First-principles data

[r2SCAN+rVV10] otherwise H-covered diamond(001)-2×1, reaction Br* + H* → HBr(g) (recombinative desorption) at the two atoms of one dimer (C-Br and C-H), 1.01 nm² cell (remark: this method missed its lab check on barriers; a higher saddle may lie on the way; a lower path may exist; the products lie above the transition state; the saddle covers only part of the step; the saddle may be that of another motion; the surface rearranged as it relaxed): activation barrier = 2.88 eV, overall reaction barrier, maximum energy rise from any state to a subsequent state, including product desorption = 3.28 eV